[r2SCAN on HSE06 geometries] GaN (gallium nitride), Na atom occupying a Ga lattice site (Na(Ga)), charge -1, spin 1/2, about Cs symmetry, nucleus: Ga with 4 N at 1.93 to 1.95 Å, 1.95 Å from the atom with the most spin (remark: the isotropic part lacks core polarization; in a test radical the isotropic part was over 25% off the all-electron value): isotropic ⁶⁹Ga hyperfine coupling a = -91.1 MHz, axial ⁶⁹Ga hyperfine coupling b (A∥ = a + 2b) = 2.33 MHz